DFT results

B2 GaRu by DFT (PBEsol) (remark: not checked against measurements) -> Fermi surface area (both spin channels included) 53.7 Å⁻², ⟨v_F⟩ 6.63 ×10⁵ m/s, electronic density of states at the Fermi energy, N(E_F) 0.906 states/(eV atom)
B11 CuTi by RPBE (remark: not checked against measurements) -> Fermi surface area (both spin channels included) 26.7 Å⁻², ⟨v_F⟩ 3.97 ×10⁵ m/s, electronic density of states at the Fermi energy, N(E_F) 0.651 states/(eV atom)
hcp magnesium metal by TASK (remark: not checked against measurements) -> Fermi surface area (both spin channels included) 20.3 Å⁻², ⟨v_F⟩ 11.5 ×10⁵ m/s, electronic density of states at the Fermi energy, N(E_F) 0.282 states/(eV atom)
Ru₂Si₂Y in I4/mmm, #139 by HSE06 hybrid DFT (remark: not checked against measurements) -> Fermi surface area (both spin channels included) 21.9 Å⁻², ⟨v_F⟩ 6.90 ×10⁵ m/s, electronic density of states at the Fermi energy, N(E_F) 0.342 states/(eV atom)
elemental gallium in Cmcm, #63 by RPBE (remark: not checked against measurements; the lattice has imaginary phonons at 295 K in one or more functionals) -> Fermi surface area (both spin channels included) 43.1 Å⁻², ⟨v_F⟩ 15.0 ×10⁵ m/s, electronic density of states at the Fermi energy, N(E_F) 0.390 states/(eV atom)
hexagonal rhodium monoboride by DFT (PBEsol) (remark: not checked against measurements) -> Fermi surface area (both spin channels included) 17.3 Å⁻², ⟨v_F⟩ 8.36 ×10⁵ m/s, electronic density of states at the Fermi energy, N(E_F) 0.135 states/(eV atom)
FeB-type titanium monosilicide by RPBE (remark: not checked against measurements) -> Fermi surface area (both spin channels included) 9.80 Å⁻², ⟨v_F⟩ 3.58 ×10⁵ m/s, electronic density of states at the Fermi energy, N(E_F) 0.267 states/(eV atom)
vanadium metal in Im3̄m, #229 by DFT (PBEsol) (remark: not checked against measurements) -> Fermi surface area (both spin channels included) 90.6 Å⁻², ⟨v_F⟩ 4.88 ×10⁵ m/s, electronic density of states at the Fermi energy, N(E_F) 1.71 states/(eV atom)
HfIr₃ in Pm3̄m, #221 by DFT (PBEsol) (remark: not checked against measurements) -> Fermi surface area (both spin channels included) 39.0 Å⁻², ⟨v_F⟩ 5.93 ×10⁵ m/s, electronic density of states at the Fermi energy, N(E_F) 0.774 states/(eV atom)
Cr3Si-type trimolybdenum silicide by TASK (remark: not checked against measurements) -> Fermi surface area (both spin channels included) 31.9 Å⁻², ⟨v_F⟩ 7.08 ×10⁵ m/s, electronic density of states at the Fermi energy, N(E_F) 0.416 states/(eV atom)
Rh₃V in Pm3̄m, #221 by LAK (remark: not checked against measurements) -> Fermi surface area (both spin channels included) 32.5 Å⁻², ⟨v_F⟩ 6.12 ×10⁵ m/s, electronic density of states at the Fermi energy, N(E_F) 0.496 states/(eV atom)
half-Heusler MgNiSb in F4̄3m, #216 by TASK (remark: not checked against measurements) -> Fermi surface area (both spin channels included) 28.9 Å⁻², ⟨v_F⟩ 7.50 ×10⁵ m/s, electronic density of states at the Fermi energy, N(E_F) 0.466 states/(eV atom)
Al₆Re in Cmcm, #63 by HSE06 hybrid DFT (remark: not checked against measurements) -> Fermi surface area (both spin channels included) 10.2 Å⁻², ⟨v_F⟩ 6.79 ×10⁵ m/s, electronic density of states at the Fermi energy, N(E_F) 0.167 states/(eV atom)
D022 titanium trialuminide in I4/mmm, #139, D022 structure by DFT (PBEsol) (remark: not checked against measurements) -> Fermi surface area (both spin channels included) 21.3 Å⁻², ⟨v_F⟩ 5.29 ×10⁵ m/s, electronic density of states at the Fermi energy, N(E_F) 0.420 states/(eV atom)
LiCu2Si in Fm-3m by HSE06 hybrid DFT (remark: not checked against measurements) -> Fermi surface area (both spin channels included) 33.6 Å⁻², ⟨v_F⟩ 13.1 ×10⁵ m/s, electronic density of states at the Fermi energy, N(E_F) 0.186 states/(eV atom)
Mg₂Rh in I4/mmm, #139 by RPBE (remark: not checked against measurements) -> Fermi surface area (both spin channels included) 22.6 Å⁻², ⟨v_F⟩ 7.67 ×10⁵ m/s, electronic density of states at the Fermi energy, N(E_F) 0.339 states/(eV atom)
NiAs-type nickel bismuthide in P6₃/mmc, #194 by TASK (remark: not checked against measurements) -> Fermi surface area (both spin channels included) 33.9 Å⁻², ⟨v_F⟩ 7.95 ×10⁵ m/s, electronic density of states at the Fermi energy, N(E_F) 0.628 states/(eV atom)
L12 ZrIr3 in Pm-3m by HSE06 hybrid DFT (remark: not checked against measurements) -> Fermi surface area (both spin channels included) 32.5 Å⁻², ⟨v_F⟩ 7.94 ×10⁵ m/s, electronic density of states at the Fermi energy, N(E_F) 0.472 states/(eV atom)
L10 PtZn by LAK (remark: not checked against measurements) -> Fermi surface area (both spin channels included) 28.7 Å⁻², ⟨v_F⟩ 12.9 ×10⁵ m/s, electronic density of states at the Fermi energy, N(E_F) 0.206 states/(eV atom)
Au₂Si₂Y in I4/mmm, #139 by TASK (remark: not checked against measurements) -> Fermi surface area (both spin channels included) 17.1 Å⁻², ⟨v_F⟩ 9.55 ×10⁵ m/s, electronic density of states at the Fermi energy, N(E_F) 0.226 states/(eV atom)
CaGe₂Ni₂ in I4/mmm, #139 by r2SCAN with spin–orbit coupling (remark: not checked against measurements) -> Fermi surface area (both spin channels included) 31.1 Å⁻², ⟨v_F⟩ 5.67 ×10⁵ m/s, electronic density of states at the Fermi energy, N(E_F) 0.583 states/(eV atom)
Heusler Cu2HfAl in Fm-3m by HSE06 hybrid DFT (remark: not checked against measurements) -> Fermi surface area (both spin channels included) 25.7 Å⁻², ⟨v_F⟩ 9.40 ×10⁵ m/s, electronic density of states at the Fermi energy, N(E_F) 0.247 states/(eV atom)
Heusler AlCu₂Zr in Fm3̄m, #225 by HSE06 hybrid DFT (remark: not checked against measurements) -> Fermi surface area (both spin channels included) 24.6 Å⁻², ⟨v_F⟩ 8.69 ×10⁵ m/s, electronic density of states at the Fermi energy, N(E_F) 0.261 states/(eV atom)
hexagonal Ni₃Sn by r2SCAN meta-GGA (remark: not checked against measurements) -> Fermi surface area (both spin channels included) 24.1 Å⁻², ⟨v_F⟩ 4.24 ×10⁵ m/s, electronic density of states at the Fermi energy, N(E_F) 0.523 states/(eV atom)
LiRhGa2 in Fm-3m by r2SCAN meta-GGA (remark: not checked against measurements) -> Fermi surface area (both spin channels included) 37.3 Å⁻², ⟨v_F⟩ 9.60 ×10⁵ m/s, electronic density of states at the Fermi energy, N(E_F) 0.341 states/(eV atom)
B₃Nb₂ in Cmcm, #63 by TASK (remark: not checked against measurements) -> Fermi surface area (both spin channels included) 28.3 Å⁻², ⟨v_F⟩ 7.43 ×10⁵ m/s, electronic density of states at the Fermi energy, N(E_F) 0.258 states/(eV atom)
L12 TaRh3 in Pm-3m by HSE06 hybrid DFT (remark: not checked against measurements) -> Fermi surface area (both spin channels included) 26.9 Å⁻², ⟨v_F⟩ 7.78 ×10⁵ m/s, electronic density of states at the Fermi energy, N(E_F) 0.338 states/(eV atom)
MoPt₂ in Immm, #71 by DFT (PBEsol) (remark: not checked against measurements; the lattice has imaginary phonons at 295 K in one or more functionals) -> Fermi surface area (both spin channels included) 37.0 Å⁻², ⟨v_F⟩ 6.20 ×10⁵ m/s, electronic density of states at the Fermi energy, N(E_F) 0.614 states/(eV atom)
CaCu5-type SrCu5 in P6/mmm by TASK (remark: not checked against measurements) -> Fermi surface area (both spin channels included) 27.6 Å⁻², ⟨v_F⟩ 8.19 ×10⁵ m/s, electronic density of states at the Fermi energy, N(E_F) 0.404 states/(eV atom)
RuScSi in Pnma, #62 by HSE06 hybrid DFT (remark: not checked against measurements) -> Fermi surface area (both spin channels included) 21.9 Å⁻², ⟨v_F⟩ 3.52 ×10⁵ m/s, electronic density of states at the Fermi energy, N(E_F) 0.700 states/(eV atom)
lithium-intercalated graphite (C₆Li) by LAK (remark: not checked against measurements) -> Fermi surface area (both spin channels included) 24.1 Å⁻², ⟨v_F⟩ 9.05 ×10⁵ m/s, electronic density of states at the Fermi energy, N(E_F) 0.151 states/(eV atom)
β1-NiZn in P4/mmm by r2SCAN meta-GGA (remark: not checked against measurements) -> Fermi surface area (both spin channels included) 31.2 Å⁻², ⟨v_F⟩ 8.37 ×10⁵ m/s, electronic density of states at the Fermi energy, N(E_F) 0.272 states/(eV atom)